m-HfO<sub>2</sub>, Co<sub>Hf</sub> defect, net spin 4 μB at charge -1 and 3 μB at charge -2 | HSE06 (remark: such energies were too low in their lab check) | vertical emission energy if radiative (electron capture at charge -1): 2.55 eV | vertical photoionization energy (electron release from charge -2): 4.49 eV
quartz (SiO<sub>2</sub>) in P3<sub>2</sub>21, trigonal, Os<sub>Si</sub> defect, net spin 1 μB at charge +1 and 0 μB at charge 0 | DD-r²SCAN (remark: the spin is unsure; such values missed their lab check) | vertical emission energy if radiative (electron capture at charge +1): 4.77 eV | vertical photoionization energy (electron release from charge 0): 7.18 eV | vertical emission energy if radiative (hole capture at charge 0): 3.40 eV | vertical photoionization energy (hole release from charge +1): 5.82 eV
zinc-blende Si<sub>0.5</sub>Ge<sub>0.5</sub>, F<sub>i</sub>–V<sub>Ge</sub>, an ordered alloy, net spin 0 μB at charge +1 and 1 μB at charge 0 | r2SCAN (remark: the same atoms are lower as another defect; one charge is never the lowest (negative U); one charge would lose its carrier to a band; such energies were too low in their lab check) | vertical emission energy if radiative (electron capture at charge +1): 0.66 eV | vertical photoionization energy (hole release from charge +1): 0.11 eV
zinc-blende GaAs in F-43m, cubic, Ti<sub>Ga</sub> defect, net spin 0 μB at charge +1 and 1 μB at charge 0 | r2SCAN (remark: such energies were too low in their lab check) | vertical emission energy if radiative (electron capture at charge +1): 0.48 eV | vertical photoionization energy (electron release from charge 0): 0.68 eV | vertical emission energy if radiative (hole capture at charge 0): 0.28 eV | vertical photoionization energy (hole release from charge +1): 0.48 eV
monoclinic ZrO<sub>2</sub> in P2<sub>1</sub>/c, monoclinic, S<sub>O</sub> defect, on the O site with 3 Zr neighbours at a mean 2.09 Å, net spin 0 μB at charge +6 and 1 μB at charge +5, in a metastable form at charge +6 | DD-r²SCAN (remark: it has rearranged away from the named sites; one charge is never the lowest (negative U); an unsure charge correction; such values missed their lab check) | vertical emission energy if radiative (electron capture at charge +6): 1.19 eV
wurtzite GaN, Os<sub>Ga</sub> defect, net spin 2 μB at charge +3 and 1 μB at charge +2 | HISS (remark: such values missed their lab check) | vertical emission energy if radiative (electron capture at charge +3): 2.87 eV | vertical photoionization energy (hole release from charge +3): 1.19 eV
beta-Si3N4 in P63/m, vacancy of N, on the N site with 3 Si neighbours at a mean 1.73 Å, net spin 0 μB at charge +1 and 1 μB at charge 0 | HISS (remark: such values missed their lab check) | vertical emission energy if radiative (electron capture at charge +1): 2.01 eV | vertical photoionization energy (electron release from charge 0): 4.35 eV | vertical emission energy if radiative (hole capture at charge 0): 2.28 eV | vertical photoionization energy (hole release from charge +1): 4.61 eV
cubic MgO in Fm-3m, cubic, S<sub>O</sub> defect, net spin 0 μB at charge +4 and 1 μB at charge +3 | r2SCAN (remark: one charge is never the lowest (negative U); the spin is unsure; an unsure charge correction; one charge would lose its carrier to a band; such energies were too low in their lab check) | vertical emission energy if radiative (electron capture at charge +4): 2.45 eV | vertical photoionization energy (hole release from charge +4): 3.24 eV
wurtzite AlN, V<sub>Al</sub>–Y<sub>Al</sub>, net spin 2 μB at charge +1 and 3 μB at charge 0, in a metastable form at charge 0 | HSE06 (remark: the same atoms are lower as another defect; a lower electronic state was found; such energies were too low in their lab check) | vertical emission energy if radiative (electron capture at charge +1): 1.10 eV | vertical photoionization energy (electron release from charge 0): 3.48 eV | vertical emission energy if radiative (hole capture at charge 0): 2.11 eV | vertical photoionization energy (hole release from charge +1): 4.49 eV
beta-Ga2O3 in C2/m, Ag on Ga's site, on the Ga site with 6 O neighbours at a mean 2.00 Å, net spin 2 μB at charge 0 and 1 μB at charge -1 | r2SCAN (remark: such energies were too low in their lab check) | vertical emission energy if radiative (electron capture at charge 0): 0.36 eV | vertical photoionization energy (electron release from charge -1): 2.16 eV
4H-SiC, Be<sub>C</sub> defect, on the quasi-cubic site of C, net spin 0 μB at charge +4 and 1 μB at charge +3 | HSE06 (remark: it has rearranged away from the named sites; an unsure charge correction; such energies were too low in their lab check) | vertical emission energy if radiative (electron capture at charge +4): 1.90 eV | vertical photoionization energy (electron release from charge +3): 2.97 eV | vertical emission energy if radiative (hole capture at charge +3): 0.17 eV | vertical photoionization energy (hole release from charge +4): 1.24 eV
diamond cubic Si, Pt<sub>Si</sub> defect, net spin 0 μB at charge 0 and 1 μB at charge -1 | DD-r²SCAN (remark: the spin is unsure; such values missed their lab check) | vertical emission energy if radiative (electron capture at charge 0): 0.15 eV | vertical photoionization energy (electron release from charge -1): 0.42 eV | vertical emission energy if radiative (hole capture at charge -1): 0.73 eV | vertical photoionization energy (hole release from charge 0): 1.00 eV
monoclinic ordered Hf<sub>0.5</sub>Zr<sub>0.5</sub>O<sub>2</sub> in Pc, monoclinic, Pt<sub>Hf</sub> defect, net spin 1 μB at charge -3 and 0 μB at charge -4 | r2SCAN (remark: it has rearranged away from the named sites; one charge is never the lowest (negative U); such energies were too low in their lab check) | vertical emission energy if radiative (electron capture at charge -3): 0.16 eV | vertical photoionization energy (electron release from charge -4): 2.93 eV
bixbyite In2O3 in Ia-3, Ga on In's site, on the In site with 6 O neighbours at a mean 2.18 Å, net spin 1 μB at charge +1 and 0 μB at charge 0 | HSE06 (remark: such energies were too low in their lab check) | vertical emission energy if radiative (electron capture at charge +1): 1.17 eV
corundum (Al<sub>2</sub>O<sub>3</sub>), S<sub>O</sub> defect, net spin 1 μB at charge +1 and 0 μB at charge 0 | r2SCAN (remark: one charge is never the lowest (negative U); such energies were too low in their lab check) | vertical emission energy if radiative (electron capture at charge +1): 4.89 eV | vertical photoionization energy (electron release from charge 0): 7.06 eV | vertical emission energy if radiative (hole capture at charge 0): 0.09 eV | vertical photoionization energy (hole release from charge +1): 2.26 eV
wurtzite ZnO in P6<sub>3</sub>mc, hexagonal, N<sub>O</sub> defect, net spin 1 μB at charge 0 and 0 μB at charge -1 | r2SCAN (remark: this level is far from its measurements; such energies were too low in their lab check) | vertical emission energy if radiative (electron capture at charge 0): 0.08 eV | vertical photoionization energy (electron release from charge -1): 1.04 eV | vertical emission energy if radiative (hole capture at charge -1): 0.22 eV | vertical photoionization energy (hole release from charge 0): 1.18 eV
cubic diamond (C), V<sub>C</sub> defect, net spin 3 μB at charge -1 and 2 μB at charge -2 | DD-r²SCAN (remark: such values missed their lab check) | vertical emission energy if radiative (electron capture at charge -1): 0.49 eV | vertical photoionization energy (electron release from charge -2): 0.70 eV | vertical emission energy if radiative (hole capture at charge -2): 4.89 eV | vertical photoionization energy (hole release from charge -1): 5.09 eV